First-principles data

TlAuBr4 in C2/m, atomically thin sheet, 3-layer slab | rVV10 | cleavage energy 0.3 J/m2
W2S3Te in C2/m, atomically thin sheet, 3-layer slab | r2SCAN+D3(BJ) | cleavage energy 0.5 J/m2
InBiTe3 in P21/m, atomically thin sheet, number of layers: 1 | HSE06+D3 | cleavage energy 0.1 J/m2
MgCaP2Se6 in R3, atomically thin sheet, number of layers: 1 | rVV10 | cleavage energy 0.3 J/m2
GaCrSe3 in Cmc21, atomically thin sheet, 2-layer slab | r2SCAN+rVV10 | cleavage energy 0.3 J/m2
zirconium diselenide in R-3m, atomically thin sheet, 3-layer slab | HSE06+D3 | cleavage energy 0.2 J/m2
V2CuF12 in P-1, atomically thin sheet, number of layers: 1 | rVV10 | cleavage energy 0.2 J/m2
TiSTe in P2/m, atomically thin sheet, number of layers: 1 | rVV10 | cleavage energy 0.4 J/m2